Calculated properties

We ran r2SCAN+rVV10 on YBiIn2O6 (P21/m) and found that its enthalpy of formation is -2.25 eV per atom.

When MgRu2Te5 (Pmn21) is calculated with r2SCAN+rVV10, the enthalpy of formation is -0.51 eV per atom.

When MgIn2Ga (Cmcm, No. 63) is calculated with r2SCAN, the enthalpy of formation is -0.02 eV per atom.

When GeIr2O6 (P2_1/c, No. 14) is calculated with r2SCAN, the enthalpy of formation is -1.22 eV per atom.

We ran r2SCAN+rVV10 on NiSO4·H2O (C2/c, No. 15) and found that its enthalpy of formation is -1.37 eV per atom.

When ErH2(BH4) (P2_1/c, No. 14) (treated as non-magnetic) is calculated with r2SCAN+rVV10, the enthalpy of formation is -0.41 eV per atom.

When VSCl (P2_1/m, No. 11) is calculated with r2SCAN+rVV10, the enthalpy of formation is -1.42 eV per atom.

We ran HSE06 on Li2MnSiO4 (Pmn21) and found that its enthalpy of formation is -2.49 eV per atom.

When BaTe (Immm) is calculated with r2SCAN+rVV10, the enthalpy of formation is -1.98 eV per atom. Experimentally, BaTe (Fm-3m) has a formation enthalpy of -269.6 kJ/mol, or -1.397 eV/atom.

We ran r2SCAN on MgCoC (P3m1, No. 156) and found that its enthalpy of formation is 0.06 eV per atom.

We ran r2SCAN on SrCu2RhN3 (Cmc2_1, No. 36) and found that its enthalpy of formation is 0.20 eV per atom.

We ran r2SCAN on MgBeO2 (I-42d, No. 122) and found that its enthalpy of formation is -2.83 eV per atom.

We ran r2SCAN+rVV10 on LaSc2NbS6 (C2/m) and found that its enthalpy of formation is -2.02 eV per atom.

We ran r2SCAN on Sr3Y2P4 (C2/c, No. 15) and found that its enthalpy of formation is -1.40 eV per atom.

When Ca2MgMn2P2O2 (I4/mmm, No. 139) is calculated with r2SCAN, the enthalpy of formation is -1.76 eV per atom.

We ran r2SCAN on YCoGe (P-62m, No. 189) and found that its enthalpy of formation is -0.60 eV per atom.

We ran r2SCAN on Mo4NH2 (Pbam, No. 55) and found that its enthalpy of formation is -0.16 eV per atom.

When Nb15Al3Sn2 (P2/m, No. 10) is calculated with r2SCAN, the enthalpy of formation is -0.20 eV per atom.

When NbMn4P5 (P-6m2) is calculated with r2SCAN, the enthalpy of formation is -0.67 eV per atom.

We ran r2SCAN+rVV10 on LuY7Cu8Ge8 (P3m1, No. 156) (treated as non-magnetic) and found that its enthalpy of formation is -0.77 eV per atom.

We ran r2SCAN+U on Na3CrO4 (Pmn21) and found that its enthalpy of formation is -1.96 eV per atom.

When Fr4CuGaTe4 (I222, No. 23) is calculated with r2SCAN+rVV10, the enthalpy of formation is -0.92 eV per atom.

We ran r2SCAN+rVV10 on Ti3AlP4 (P3m1) and found that its enthalpy of formation is -0.99 eV per atom.

We ran r2SCAN+U on ZnW2O6 (Pmn21) and found that its enthalpy of formation is -1.94 eV per atom.

When FeMo3O6 (Pc, No. 7) is calculated with r2SCAN+U, the enthalpy of formation is -1.86 eV per atom.

When IrSb2O7 (Pnma, No. 62) (treated as non-magnetic) is calculated with r2SCAN+rVV10, the enthalpy of formation is -1.32 eV per atom.

When V2O5 (vanadium(V) oxide) (Pnma, No. 62) is calculated with r2SCAN+rVV10, the enthalpy of formation is -2.50 eV per atom. Experimentally, V2O5 (Pmmn) has a formation enthalpy of -1550.2 kJ/mol (298 K).

We ran r2SCAN on AgPdNbO4 (Imm2) and found that its enthalpy of formation is -1.56 eV per atom.

When Fe3O4 (ferroferric oxide) (Pmma, No. 51) is calculated with r2SCAN+U, the enthalpy of formation is -1.61 eV per atom. In experiments on Fe3O4 (cubic, Fd-3m), the formation enthalpy is -1118 kJ/mol.

When Ti2GeWN6 (P2_1/c, No. 14) is calculated with r2SCAN, the enthalpy of formation is -0.86 eV per atom.

We ran r2SCAN on YCoAl4 (Pmma) and found that its enthalpy of formation is -0.51 eV per atom.

We ran r2SCAN on MgTa2O5 (Cmc2_1, No. 36) and found that its enthalpy of formation is -2.93 eV per atom.